Simulation summary

Formula	Case	Method	Remark	Closest approach of the molecule's H to any surface Ru atom [angstrom]	Adsorption-induced strain of the molecule's most stretched H–H bond [%]	net Bader charge of the adsorbed molecule [e]
bare ruthenium(0001)	H2 adsorbed on a full inhibitor layer of acetylacetone (enol) (bound by Hacac → C5H7O2* + ½ H2; 2.5 per nm²), in-plane cell area 1.57 nm²	r2SCAN+rVV10	the adsorbed molecule has a nearly broken bond	1.70	25	-0.08